DFT results

Task: estimate the DFT (r2SCAN) result for Cd substituting for Nb in A15 Nb3Ge in Pm-3n (1 in 24).
Answer: density of states within about 0.4 eV of the Fermi energy 0.824 states/eV per atom

Task: estimate the hybrid DFT (HSE06) result for the point defect Sb_{Si} (site 1 of 6) in Ni₂PdSi₃ in P4mm, #99 (1-in-24 replacement).
Answer: density of states within about 0.4 eV of the Fermi energy 0.266 states/eV per atom